First-principles data

## GaIn2Se2S (No. 156), +1.2% shear strain between [1-100] and [0001]
HSE06+D3(BJ) results
calculated band gap Eg: 1.37 eV

## NS2 (No. 102), at 2 GPa
r2SCANh results
calculated band gap Eg: 1.89 eV

## ScSr4Ba (No. 38)
optB88-vdW results
calculated band gap Eg: 0.00 eV

## ScB6As7 (R3), on the lattice of AlB6As7
evGW@r2SCAN results
calculated band gap Eg: 1.89 eV

## Mo2W3Ta3 (No. 71), -1.2% uniaxial strain along [001]
HISS results
calculated band gap Eg: 0.00 eV

## TaNb3C2N2 (P3m1)
HSE12+SOC results
calculated band gap Eg: 0.00 eV

## Ni5Au2Rh4 (No. 2)
HISS results
calculated band gap Eg: 0.00 eV

## TlAuS2 (Cmcm)
DFT-HSE06 results
calculated band gap Eg: 1.27 eV